Simulation summary

monoclinic Au$_2$HfTe$_3$ (C2/m), hole transport
functional: HSE06+SOC
S at carrier concentration 1e+18 cm⁻³ and T = 900 K: 54 μV K⁻¹

monoclinic Hg$_2$IrF$_8$ (C2/m)
functional: DFT-r2SCAN
mean Hg Bader volume: 17.2 Å³
mean Ir Bader volume: 12.3 Å³
mean F Bader volume: 13.6 Å³

CuAu3 (Pm-3m), neutral Au vacancy, Au-rich
functional: DFT-r2SCAN
unrelaxed formation energy E$_f$: 0.88 eV

orthorhombic Ba$_2$Bi$_2$O$_7$ (Imma), V$_{Bi}$[0] center, 4b position, fractional coordinates (0, 0, 0.5), bismuth-rich conditions
functional: DFT-r2SCAN
unrelaxed formation energy E$_f$: 11.93 eV

black P (Cmce), Se on P's site
functional: DFT-HSE06
ZPL (e⁻ capture at q = +1): 0.38 eV

orthorhombic DyIrGe$_2$ (Immm), 193Ir Mössbauer parameters
functional: DFT-r2SCAN
QS(Ir): -2.57 mm/s
V$_{zz}$(Ir): -15.3 ×10²¹ V/m²
EFG asymmetry (Ir): 0.75

tetragonal Y$_3$Pt$_2$Au (P4/mmm)
functional: DFT-r2SCAN
V$_{zz}$(Pt): -2.35 ×10²¹ V/m²
EFG asymmetry (Pt): 0.00
V$_{zz}$(Au): 3.61 ×10²¹ V/m²
EFG asymmetry (Au): 0.00
magnitude of the Au quadrupole coupling constant: 47.8 MHz
max. NQR freq. (Au): 23.9 MHz

ZrO2 (Pca21), Ta on Zr's site, in the growth that favours it most
functional: r2SCAN with HSE06 band edges
defect formation enthalpy with the Fermi energy at midgap: -1.11 eV